According to ωB97X-D3(BJ), the gas-phase abstraction Rh(C2H4)2(acac) + NH2 → Rh(CH3C(O)CHC(CH2)O)(C2H4)2 + NH3 (acac: acetylacetonate) has a C–H interatomic distance for the bond that reacts in the first reactant of 1.10 Å, a BO_Mayer(C–H) of the reacting bond in reactant 1 of 0.96, an atomic charge of Rh in the first reactant from Hirshfeld population analysis of 0.36 e and a Hirshfeld partial charge on C at the reaction center of the first reactant of -0.12 e.

According to ωB97X-D3(BJ), the reactant complex of the gas-phase abstraction Cu(Me-amd) + Cl → Cu(CH3NC(CH2)NCH3) + HCl (doublet; Me-amd: N,N'-dimethylacetamidinate) has an interatomic distance R(C-H) for the bond cleaved during the reaction of 1.10 Å, a Mayer bond order of the reaction's scissile C–H bond of 0.94, a Cl–H distance (bond formed in the reaction) of 6.05 Å and a Mayer bond order for the chlorine–hydrogen bond established in the course of the reaction of 0.00.

According to PBE0-D3(BJ), gaseous CH3CH2NH2 has a bond length d(C–H) of 1.09 Å, a C-C distance of 1.52 Å, a bond length d(C–N) of 1.45 Å and a bond length d(N–H) of 1.01 Å.

According to ωB97X-D3(BJ), the reactant complex of the gas-phase abstraction Ti(CH3)2Cp2 + H → Ti(CH2)(CH3)Cp2 + H2 (doublet) has an interatomic distance R(C-H) for the bond cleaved during the reaction of 1.10 Å, a Mayer bond order of the reaction's scissile C–H bond of 0.93, a H–H distance (bond formed in the reaction) of 3.06 Å and a MBO(H–H) for the bond made in the reaction of 0.00.

According to ωB97X-D3(BJ), the product complex of the gas-phase abstraction Mo(PhMe)2 + OH → Mo(cyclo[C(CH2)CHCHCHCHCH])(PhMe) + H2O (doublet) has an interatomic distance R(C-H) for the bond cleaved during the reaction of 2.12 Å, a Mayer bond order of the reaction's scissile C–H bond of 0.11, an O–H distance (bond formed in the reaction) of 0.98 Å and a Mayer bond order for the oxygen–hydrogen bond established in the course of the reaction of 0.95.

According to ωB97X-D3(BJ), the reactant complex of the gas-phase abstraction Ni(tmeda)Cl2 + Cl → Ni(CH3N(CH3)CH2CHN(CH3)CH3)Cl2 + HCl (doublet; tmeda: tetramethylethylenediamine) (remark: spin-contaminated) has an interatomic distance R(C-H) for the bond cleaved during the reaction of 1.10 Å, a Mayer bond order of the reaction's scissile C–H bond of 0.91, a Cl–H distance (bond formed in the reaction) of 2.64 Å and a Mayer bond order for the chlorine–hydrogen bond established in the course of the reaction of 0.03.

At the ωB97X-D3(BJ) level, the product complex of the gas-phase abstraction Ir(acac)3 + OH → Ir(CH3C(O)CHC(CH2)O)(acac)2 + H2O (doublet; acac: acetylacetonate) shows an interatomic distance R(C-H) for the bond cleaved during the reaction of 4.55 Å, a Mayer bond order of the reaction's scissile C–H bond of 0.00, an O–H distance (bond formed in the reaction) of 0.97 Å and a Mayer bond order for the oxygen–hydrogen bond established in the course of the reaction of 0.98.

At the ωB97X-D3(BJ) level, the reactant complex of the gas-phase abstraction Cu(acac)2 + Cl → Cu(CH3C(O)CHC(CH2)O)(acac) + HCl (triplet; acac: acetylacetonate) shows an interatomic distance R(C-H) for the bond cleaved during the reaction of 1.10 Å, a Mayer bond order of the reaction's scissile C–H bond of 0.94, a Cl–H distance (bond formed in the reaction) of 3.59 Å and a Mayer bond order for the chlorine–hydrogen bond established in the course of the reaction of 0.00.